PBEsol predicts that TiGa (P4/mmm) (keeping the TiAl lattice) (remark: doubtful) has a DOS near EF (about ±0.2 eV) of 0.827 states/eV per atom.
LDA gives SnGe5 (Imm2) (+3% isotropic strain within the (010) plane) a DOS near EF (about ±0.2 eV) of 0.043 states/eV per atom, a strain energy Es of 18.87 meV per atom and an average in-plane stress (tensile positive) of 4.006 GPa.
TM predicts that In2VAsO8 (Amm2) has an average volume per atom of 13.3 Å³/atom.
r2SCAN predicts that RhPdZnAl (P4mm) (uniaxial strain ε = +1.5% along [110]) has a mean transverse strain ε_trans of -0.426 %.
r2SCAN predicts that AgCuHgSnTe4 (I-4) (at 4 GPa) has a lowest optical-branch frequency at the BZ center (negative for an imaginary mode) of 15.69 1/cm.
HSE06 gives YLuCo2C2 (Fmmm) (remark: doubtful) a formation energy per atom of -0.38 eV per atom.
rev-vdW-DF2 predicts that V3Ag2 (Fmmm) has a DOS near EF (about ±0.4 eV) of 0.847 states/eV per atom.
HSE12 gives SbInO3 (Pnma) an electron band mass of 0.66 m_0.